Calculated properties

[PBEsol] tetragonal HfGeSnSiO8 (I-4m2, #119) (remark: doubtful: the cell and its end members may not have kept one structure): enthalpy of mixing ΔH_mix from the I-4m2 end members HfGeSi2O8 and HfGeSn2O8 = -54.24 meV atom⁻¹